Compound  System  Functional  Remark  Atoms-in-molecules (AIM) charge of the reacting Hf atom at the transition state [e]  Atoms-in-molecules (AIM) charge of the reacting Cl atom at the transition state [e]
amorphous HfO2 with 6.7 OH per nm²  reaction O-H* + HfCl4 → O-HfCl3* + HCl at a full inhibitor layer of dichlorodimethylsilane (bound by SiMe2Cl2 + H* → SiC2H6Cl* + HCl; 3.3 per nm²), 1.19 nm² cell  r2SCAN+rVV10  one patch of a glass that a learned potential made  2.56  -0.47